Calculated properties

Compound	Symmetry	Theory	Result
Y₆As₃PSe₂	C2/m	r²SCAN	4d-projected electron count per Y site in the occupied bands 2.0; 4s-projected electron count per As site in the occupied bands 1.5; DOS-weighted average of E − EF over occupied As 4s states -11.29 eV; 4p-projected electron count per As site in the occupied bands 4.0; DOS-weighted average of E − EF over occupied As 4p states -3.15 eV; 3p-projected electron count per P site in the occupied bands 4.0
La₂Ni₃AgGe₄	P-4m2	r²SCAN	5d-projected electron count per La site in the occupied bands 2.3; DOS-weighted average of E − EF over occupied La 5d states -2.71 eV; 4f-projected electron count per La site in the occupied bands 0.2; DOS-weighted average of E − EF over occupied La 4f states -1.83 eV; 3d-projected electron count per Ni site in the occupied bands 8.9; DOS-weighted average of E − EF over occupied Ni 3d states -1.90 eV
Rb2PdCl4	P4/mmm	r²SCAN+rVV10	4p-projected electron count per Rb site in the occupied bands 6.0; occupied Rb 4p band center relative to the valence band maximum -9.12 eV; 4d-projected electron count per Pd site in the occupied bands 8.8; occupied Pd 4d band center relative to the valence band maximum -1.39 eV; 3p-projected electron count per Cl site in the occupied bands 5.6; occupied Cl 3p band center relative to the valence band maximum -2.13 eV
Ca2NiZn3Ge4	P-4m2	r²SCAN	4p-projected electron count per Ge site in the occupied bands 3.6; DOS-weighted average of E − EF over occupied Ge 4p states -3.19 eV
Y₆CrSb₂	P-62m	r²SCAN+rVV10	5p-projected electron count per Sb site in the occupied bands 3.9; DOS-weighted average of E − EF over occupied Sb 5p states -3.11 eV
Cs₅TlPb₈	R-3m	r²SCAN	5p-projected electron count per Cs site in the occupied bands 6.0; occupied Cs 5p band center relative to the valence band maximum -10.03 eV; 6s-projected electron count per Tl site in the occupied bands 1.4; occupied Tl 6s band center relative to the valence band maximum -6.05 eV; 6p-projected electron count per Tl site in the occupied bands 1.8; occupied Tl 6p band center relative to the valence band maximum -3.01 eV
CaAgSn₂Se₄	P2/m	r²SCAN+rVV10	4d-projected electron count per Ag site in the occupied bands 9.8; DOS-weighted average of E − EF over occupied Ag 4d states -3.88 eV; 5s-projected electron count per Sn site in the occupied bands 1.8; DOS-weighted average of E − EF over occupied Sn 5s states -5.97 eV; 5p-projected electron count per Sn site in the occupied bands 1.8; 4p-projected electron count per Se site in the occupied bands 4.8
Na₃Tl₃GeI₈	R-3m	r²SCAN+rVV10	6s-projected electron count per Tl site in the occupied bands 2.0; occupied Tl 6s band center relative to the valence band maximum -4.12 eV; 6p-projected electron count per Tl site in the occupied bands 0.9; 4s-projected electron count per Ge site in the occupied bands 2.0; occupied Ge 4s band center relative to the valence band maximum -6.48 eV; 4p-projected electron count per Ge site in the occupied bands 1.8
TlGaUBr6	P-31c	r²SCAN+U	6d-projected electron count per U site in the occupied bands 2.2; 5f-projected electron count per U site in the occupied bands 2.8; occupied U 5f band center relative to the valence band maximum -1.27 eV; 4p-projected electron count per Br site in the occupied bands 5.3; occupied Br 4p band center relative to the valence band maximum -2.46 eV
La2Sb2TeS	P4mm	r²SCAN+rVV10	5s-projected electron count per Te site in the occupied bands 1.6; DOS-weighted average of E − EF over occupied Te 5s states -10.79 eV; 5p-projected electron count per Te site in the occupied bands 4.4; DOS-weighted average of E − EF over occupied Te 5p states -2.49 eV; 3p-projected electron count per S site in the occupied bands 4.7; DOS-weighted average of E − EF over occupied S 3p states -2.45 eV
Hf₂BiP	P6₃/mmc	r²SCAN	3p-projected electron count per P site in the occupied bands 3.7; DOS-weighted average of E − EF over occupied P 3p states -4.52 eV
CaTiTeO₆	P312	r²SCAN	2p-projected electron count per O site in the occupied bands 5.0; occupied O 2p band center relative to the valence band maximum -1.91 eV
Y₂Co₃	Cmce	r²SCAN	4d-projected electron count per Y site in the occupied bands 2.2; DOS-weighted average of E − EF over occupied Y 4d states -2.09 eV; 3d-projected electron count per Co site in the occupied bands 7.8; DOS-weighted average of E − EF over occupied Co 3d states -2.32 eV
La₂HfZrPt₂	Ibam	r²SCAN	5d-projected electron count per La site in the occupied bands 2.3; DOS-weighted average of E − EF over occupied La 5d states -1.54 eV; 4f-projected electron count per La site in the occupied bands 0.1; DOS-weighted average of E − EF over occupied La 4f states -1.68 eV; 5d-projected electron count per Hf site in the occupied bands 2.9; DOS-weighted average of E − EF over occupied Hf 5d states -2.49 eV
AgCuGa₂Se₄	I-4	r²SCAN	4d-projected electron count per Ag site in the occupied bands 9.8; occupied Ag 4d band center relative to the valence band maximum -3.59 eV; 3d-projected electron count per Cu site in the occupied bands 9.8; occupied Cu 3d band center relative to the valence band maximum -1.58 eV; 4s-projected electron count per Ga site in the occupied bands 1.1; occupied Ga 4s band center relative to the valence band maximum -7.75 eV
VMo₄Rh₅	Pmmm	r²SCAN	3d-projected electron count per V site in the occupied bands 3.8; DOS-weighted average of E − EF over occupied V 3d states -1.80 eV; 4d-projected electron count per Mo site in the occupied bands 5.1; DOS-weighted average of E − EF over occupied Mo 4d states -2.81 eV; 4d-projected electron count per Rh site in the occupied bands 8.2; DOS-weighted average of E − EF over occupied Rh 4d states -3.20 eV
SrCeEuNbO₆	P-1	r²SCAN+U	5d-projected electron count per Ce site in the occupied bands 1.2; occupied Ce 5d band center relative to the valence band maximum -5.62 eV; 4f-projected electron count per Ce site in the occupied bands 1.2; occupied Ce 4f band center relative to the valence band maximum -0.90 eV; 5d-projected electron count per Eu site in the occupied bands 0.8; occupied Eu 5d band center relative to the valence band maximum -5.34 eV
K₃Ga₂(PO₄)₃	Pna2₁	r²SCAN	3p-projected electron count per K site in the occupied bands 6.0; occupied K 3p band center relative to the valence band maximum -11.17 eV; 4s-projected electron count per Ga site in the occupied bands 0.5; occupied Ga 4s band center relative to the valence band maximum -7.66 eV; 4p-projected electron count per Ga site in the occupied bands 0.8; occupied Ga 4p band center relative to the valence band maximum -5.08 eV
Ho₂Fe₂Si₂C	C2/m	r²SCAN	5d-projected electron count per Ho site in the occupied bands 2.2; 3d-projected electron count per Fe site in the occupied bands 6.9; DOS-weighted average of E − EF over occupied Fe 3d states -2.37 eV; 3p-projected electron count per Si site in the occupied bands 3.0; DOS-weighted average of E − EF over occupied Si 3p states -3.21 eV; 2p-projected electron count per C site in the occupied bands 3.2
Cr2Al	P-3m1	r²SCAN	3d-projected electron count per Cr site in the occupied bands 5.1; DOS-weighted average of E − EF over occupied Cr 3d states -2.53 eV; 3p-projected electron count per Al site in the occupied bands 2.5; DOS-weighted average of E − EF over occupied Al 3p states -3.84 eV
Tl₃TiSb₃S₈	R-3m	r²SCAN+rVV10	6s-projected electron count per Tl site in the occupied bands 1.9; occupied Tl 6s band center relative to the valence band maximum -4.84 eV; 6p-projected electron count per Tl site in the occupied bands 1.0; 3d-projected electron count per Ti site in the occupied bands 2.6; occupied Ti 3d band center relative to the valence band maximum -2.67 eV; 5s-projected electron count per Sb site in the occupied bands 1.9
LaCeO2I2	P4mm	r²SCAN+rVV10	5d-projected electron count per La site in the occupied bands 1.3; occupied La 5d band center relative to the valence band maximum -4.87 eV; 4f-projected electron count per La site in the occupied bands 0.2; occupied La 4f band center relative to the valence band maximum -4.04 eV; 5d-projected electron count per Ce site in the occupied bands 1.2; occupied Ce 5d band center relative to the valence band maximum -4.85 eV
SrBiCoRuO₆	Pc	r²SCAN+U	6s-projected electron count per Bi site in the occupied bands 1.8; occupied Bi 6s band center relative to the valence band maximum -8.97 eV; 6p-projected electron count per Bi site in the occupied bands 1.3; occupied Bi 6p band center relative to the valence band maximum -4.05 eV; 3d-projected electron count per Co site in the occupied bands 7.1; occupied Co 3d band center relative to the valence band maximum -3.06 eV
C₁₄H₂₂N₈O₁₂	P-1	r²SCAN+rVV10	2p-projected electron count per N site in the occupied bands 2.7; occupied N 2p band center relative to the valence band maximum -7.35 eV